DFT-r2SCAN predicts that NaPbBrF2 in P4mm has a main component Vzz of the EFG tensor at Br of -0.74 ×10²¹ V/m², a quadrupole asymmetry parameter for bromine of 0.00, an absolute value of the nuclear quadrupole coupling constant of bromine of 5.52 MHz, a highest ν_NQR(Br) of 2.76 MHz, a main component Vzz of the EFG tensor at F of 3.77 ×10²¹ V/m² and a quadrupole asymmetry parameter for fluorine of 0.90.
r2SCAN+rVV10 gives NaPbBiBr6 in P-31c a main component Vzz of the EFG tensor at Na of 0.075 ×10²¹ V/m², a quadrupole asymmetry parameter for sodium of 0.00, an absolute value of the nuclear quadrupole coupling constant of sodium of 0.188 MHz, a highest ν_NQR(Na) of 0.094 MHz, a main component Vzz of the EFG tensor at Pb of 4.23 ×10²¹ V/m² and a quadrupole asymmetry parameter for lead of 0.00.
DFT-r2SCAN gives AlPd₁₄Zn in No. 123 a main component Vzz of the EFG tensor at Zn of -0.38 ×10²¹ V/m², a quadrupole asymmetry parameter for zinc of 0.00, an absolute value of the nuclear quadrupole coupling constant of zinc of 1.13 MHz, a highest ν_NQR(Zn) of 0.340 MHz, a main component Vzz of the EFG tensor at Al of -0.41 ×10²¹ V/m² and a quadrupole asymmetry parameter for aluminum of 0.00.
DFT-r2SCAN gives Ti5CrGa2 in P-4m2 a main component Vzz of the EFG tensor at Cr of 2.14 ×10²¹ V/m², a quadrupole asymmetry parameter for chromium of 0.26, an absolute value of the nuclear quadrupole coupling constant of chromium of 7.75 MHz, a highest ν_NQR(Cr) of 3.91 MHz, a main component Vzz of the EFG tensor at Ga of 2.26 ×10²¹ V/m² and a quadrupole asymmetry parameter for gallium of 0.78.
DFT-r2SCAN gives Pd₅Pt₆Ti in No. 71 a main component Vzz of the EFG tensor at Ti of -1.03 ×10²¹ V/m², a quadrupole asymmetry parameter for titanium of 0.68, an absolute value of the nuclear quadrupole coupling constant of titanium of 6.17 MHz and a highest ν_NQR(Ti) of 1.26 MHz.
DFT-r2SCAN gives HfIn₃Sc₁₂ in No. 123 a main component Vzz of the EFG tensor at Hf of -4.03 ×10²¹ V/m², a quadrupole asymmetry parameter for hafnium of 0.00, an absolute value of the nuclear quadrupole coupling constant of hafnium of 328 MHz and a highest ν_NQR(Hf) of 70.3 MHz.
DFT-r2SCAN gives S₄ScSr₂Y in No. 10 a main component Vzz of the EFG tensor at Y of 0.97 ×10²¹ V/m², a quadrupole asymmetry parameter for yttrium of 0.71, a main component Vzz of the EFG tensor at Sc of -0.11 ×10²¹ V/m², a quadrupole asymmetry parameter for scandium of 0.70, an absolute value of the nuclear quadrupole coupling constant of scandium of 0.606 MHz and a highest ν_NQR(Sc) of 0.123 MHz.
DFT-r2SCAN predicts that HfNi₁₀Sr in No. 47 has a main component Vzz of the EFG tensor at Sr of 5.07 ×10²¹ V/m², a quadrupole asymmetry parameter for strontium of 0.22, an absolute value of the nuclear quadrupole coupling constant of strontium of 37.4 MHz, a highest ν_NQR(Sr) of 6.20 MHz, a main component Vzz of the EFG tensor at Hf of 24.2 ×10²¹ V/m² and a quadrupole asymmetry parameter for hafnium of 0.23.
r2SCAN+rVV10 gives CsEuS₄Ta in No. 11 a main component Vzz of the EFG tensor at Cs of 4.58 ×10²¹ V/m², a quadrupole asymmetry parameter for cesium of 0.71, an absolute value of the nuclear quadrupole coupling constant of cesium of 0.380 MHz, a highest ν_NQR(Cs) of 0.077 MHz, a main component Vzz of the EFG tensor at Eu of 8.66 ×10²¹ V/m² and a quadrupole asymmetry parameter for europium of 0.59.
DFT-r2SCAN predicts that Y4MgRu3 in P4/mmm has a main component Vzz of the EFG tensor at Y of 3.27 ×10²¹ V/m², a quadrupole asymmetry parameter for yttrium of 0.77, a main component Vzz of the EFG tensor at Mg of 0.25 ×10²¹ V/m², a quadrupole asymmetry parameter for magnesium of 0.00, an absolute value of the nuclear quadrupole coupling constant of magnesium of 1.22 MHz and a highest ν_NQR(Mg) of 0.367 MHz.
DFT-r2SCAN gives AgGaSiS4 in I-4 a main component Vzz of the EFG tensor at Si of 0.89 ×10²¹ V/m², a quadrupole asymmetry parameter for silicon of 0.00, a main component Vzz of the EFG tensor at S of -10.8 ×10²¹ V/m², a quadrupole asymmetry parameter for sulfur of 0.90, an absolute value of the nuclear quadrupole coupling constant of sulfur of 18.2 MHz and a highest ν_NQR(S) of 10.2 MHz.
DFT-r2SCAN predicts that Ca3Ag2In7 in R-3m has a main component Vzz of the EFG tensor at Ag of -2.60 ×10²¹ V/m² and a quadrupole asymmetry parameter for silver of 0.00.
r2SCAN+rVV10 predicts that MnRbS₃Th in No. 63 has a main component Vzz of the EFG tensor at Rb of 1.26 ×10²¹ V/m², a quadrupole asymmetry parameter for rubidium of 0.64, an absolute value of the nuclear quadrupole coupling constant of rubidium of 4.08 MHz, a highest ν_NQR(Rb) of 2.17 MHz, a main component Vzz of the EFG tensor at Mn of -5.46 ×10²¹ V/m² and a quadrupole asymmetry parameter for manganese of 0.94.
DFT-r2SCAN gives Y2Cu16Zn in R3m a main component Vzz of the EFG tensor at Zn of 1.10 ×10²¹ V/m², a quadrupole asymmetry parameter for zinc of 0.00, an absolute value of the nuclear quadrupole coupling constant of zinc of 3.24 MHz and a highest ν_NQR(Zn) of 0.972 MHz.
r2SCAN+U+rVV10 gives MgNiCo5O12 in P1 a main component Vzz of the EFG tensor at Mg of -0.84 ×10²¹ V/m², a quadrupole asymmetry parameter for magnesium of 0.03, an absolute value of the nuclear quadrupole coupling constant of magnesium of 4.02 MHz, a highest ν_NQR(Mg) of 1.21 MHz, a main component Vzz of the EFG tensor at Ni of -1.78 ×10²¹ V/m² and a quadrupole asymmetry parameter for nickel of 0.05.
r2SCAN+rVV10 gives Br₆KRhTl₂ in No. 14 a main component Vzz of the EFG tensor at K of 1.13 ×10²¹ V/m², a quadrupole asymmetry parameter for potassium of 0.28, an absolute value of the nuclear quadrupole coupling constant of potassium of 1.65 MHz, a highest ν_NQR(K) of 0.836 MHz, a main component Vzz of the EFG tensor at Tl of -3.56 ×10²¹ V/m² and a quadrupole asymmetry parameter for thallium of 0.72.